| formula | symmetry | system | theory | calculated band gap [eV] |
|---|---|---|---|---|
| tetragonal Ru₄LaCaGe₄ | P4/mmm, tetragonal | on the lattice of CaLaCo4Ge4 | DFT-HSE06 | 0.0 |